Crystal; Symmetry; Case; Theory; Elastic shear modulus [GPa]; Young's modulus [GPa]; expt.
Ni6SbSn; No. 123; -; r2SCAN meta-GGA; 85; 221; -
CuNiO4V; No. 63; -; r2SCAN+U; 54; 144; -
LiN5Ta3Ti; No. 5; -; r2SCAN meta-GGA; 195; 475; -
N2ThY; No. 166; -; r2SCAN meta-GGA; 101; 254; -
B2 nickel monoaluminide; -; -; r2SCAN meta-GGA; 84; 218; shear modulus 71.5 GPa (B2, 298 K), Young's modulus 188 GPa (polycrystal, 298 K)
Al6Ni5; No. 63; -; r2SCAN meta-GGA; 99; 246; -
AlRu2Ti; No. 139; -; r2SCAN meta-GGA; 101; 263; -
MgInF3; Pm-3m; -; r2SCAN+rVV10; 41; 104; -
Al3CoTi2; No. 194; -; r2SCAN meta-GGA; 100; 241; -
InN2Zr3; No. 194; -; r2SCAN meta-GGA; 103; 257; -
Pa; Fm-3m; no spin; r2SCAN meta-GGA; 33.9; 91.3; -
BiIn3S6; C2/m; -; r2SCAN+rVV10; 16; 41; -